KScO2 in R-3m, ion: Bi3+ | r2SCAN with spin-orbit coupling, ΔSCF | Stokes shift of Bi³⁺ 0.27 eV